Compound & System & Method & Remark & Smallest bonded Rh–Rh distance [angstrom] & max. Rh-Rh bond distance [angstrom] & Rh–Hf bond length to the adsorbate [angstrom] \\
\hline
clean Rh(111) & surface Rh atom (bonded to 9 Rh, and to Hf of the adsorbate; level with the adsorbate-free surface's top heavy atom) beside the adsorbed product of the step HfCl4 → HfCl3* + Cl*, coverage 1.01 per nm² & r2SCAN+rVV10 & the product may have lower forms & 2.61 & 2.76 & 2.46 \\